Calculated properties

| formula | space group | system | theory | result |
|---|---|---|---|---|
| spinel ZnIn2O4 | - | +2% axial strain along [110] at fixed cross-section | GGA-PBEsol | E_strained − E_unstrained 3.316 meV/atom; applied uniaxial stress (σ > 0 for tension) 4.533 GPa |
| CoNi3Si8 | Pmmm | +3.6% axial strain along [001] at fixed cross-section | MACE-MPA-0 (machine-learned potential) | E_strained − E_unstrained 12.65 meV/atom; applied uniaxial stress (σ > 0 for tension) 8.031 GPa |
| ZrTiN2 | P4/mmm | +1.5% biaxial strain in the (100) plane | MACE-MPA-0 (machine-learned potential) | E_strained − E_unstrained 6.763 meV/atom; average in-plane stress (tensile positive) 6.442 GPa |
| ordered Sn0.375Ge0.375Si0.25 | P3m1 | (11-20) biaxial strain, ε_∥ = +1%, ε_⊥ = 0 | SevenNet-0 (machine-learned potential) | E_strained − E_unstrained 1.876 meV/atom; average in-plane stress (tensile positive) 1.088 GPa |